Calculated properties

Within optB88-vdW, the (11-20) facet of Sr2PtAl in R3m, No. 160 (slab thickness = 4.3 Å) (remark: doubtful: it includes the strain energy of another functional's geometry) is found to have a specific surface energy of 0.6 J m-2.